First-principles data

HSE06 on r²SCAN geometries run on amorphous In-Ga-Zn-O (In:Ga:Zn = 2:1:1), O atom (neighbours Zn at 1.94 Å (which has 4 O), In at 2.05 Å (4 O), In at 2.12 Å (5 O); 2.82 Å from the defect) at an O vacancy with one H 3.2 Å away (charge 0; as H on metal; the missing O was bonded to 2 Ga and 1 Zn; the metals nearest to the vacant site are Ga at 1.8 Å, In at 1.9 Å, Zn at 1.9 Å, Ga at 3.2 Å and Ga at 3.3 Å) (remark: not checked against measurements; a learned potential made the glass; this form is never the stable one in HSE06) finished: isotropic ¹⁷O hyperfine coupling = -69.0 MHz, principal ¹⁷O hyperfine value (smallest in size) = -52.0 MHz, principal ¹⁷O hyperfine value (middle in size) = -52.0 MHz, principal ¹⁷O hyperfine value (largest in size) = -102 MHz
HSE06 on r²SCAN+rVV10 geometries run on isolated slab with 8 metal-atom layers built from bulk non-polar Pbcn Hf0.5Zr0.5O2 in the (100) orientation, bare slab with cations ordered in alternating Hf and Zr planes, Miller indices for a 4.9 × 5.7 × 5.2 Å cell (remark: not checked against measurements; it may have no barrier to the lower form; only metastable) finished: surface energy (mean of both faces) = 1.88 J/m2, energy relative to the bulk monoclinic (P21/c) phase = 518.9 meV per cation, magnitude of the difference between its faces' vacuum levels = 0.00 eV
r²SCAN ΔSCF run on monoclinic gallia, Li–N defect pair (Li_i–N_O), charge 0, on the O site with 4 Ga at 1.87 to 2.07 Å, atom: N with 4 Ga at 1.86 to 1.98 Å, part of the defect (remark: such values missed their lab check) finished: core-level N 1s binding-energy shift (relative to N on O's site at charge -1) = 0.56 eV, initial-state part of the N 1s shift (relative to N on O's site at charge -1) = 0.54 eV, final-state (screening) part of the N 1s shift (relative to N on O's site at charge -1) = 0.02 eV
DFT-r2SCAN run on Co interstitial in a-Zn2SiO4, averaged over the lowest-energy site in each cell (remark: not checked against measurements; a learned potential made the glass) finished: transition level above valence band (+3/+2) = 0.02 eV
DD-PBE0 on HSE06 geometries run on alpha-quartz germanium oxide, Y–F defect pair (Y_Ge–F_O), charge -1, spin 1/2, about C1 symmetry, nucleus: O with 2 Ge at 1.74 to 1.77 Å, 3.41 Å from the atom with the most spin (remark: this charge is never the stable one) finished: isotropic ¹⁷O hyperfine coupling a = -12.7 MHz, axial ¹⁷O hyperfine coupling b (A∥ = a + 2b) = -0.96 MHz, quadrupole coupling eQVzz/h of ¹⁷O = -7.34 MHz, net spin on the atom (in its Voronoi cell) = 0.017 electrons
DD-r²SCAN run on rutile SnO2 (space group P42/mnm), Pt on Sn's site, in its lowest form at each charge (remark: not checked against measurements) finished: relaxation volume (charge 0) = -3.5 Å³, slope of the formation energy with tensile biaxial strain in the (001) plane (charge 0) = 73 meV/%, slope of the formation energy with tensile strain under uniaxial stress along [100] (charge 0) = 15 meV/%
DFT-r2SCAN run on Ce_Zn-doped Zn2SnO4 (P4122) at 6.25% site fraction, 1.5×10²¹ Ce/cm³, neutral dopant in a periodic supercell, site coordinated by 4 O, undoped r2SCAN lattice parameters, site symmetry 2, without SOC (remark: the same calculation in HSE06 missed its lab check) finished: calculated change in the band gap on doping (between the host-like band edges) = 0.149 eV
DFT-HSE06 run on bilayer of a-Hf0.5Zr0.5O2 on top of a-SiO2, O atom (bonded to 1 Si at 1.64 Å, 1 Hf at 2.21 Å and 1 Zr at 2.21 Å; 4.5 Å from the defect's centre; 0.9 Å into the amorphous Hf0.5Zr0.5O2 from the interface) at an O vacancy (charge 0; 3.1 Å into the amorphous SiO2 from the interface) in a stack (remark: one small model of the interface) finished: intrinsic-atomic-orbital (IAO) charge of O (ground state) = -0.86 e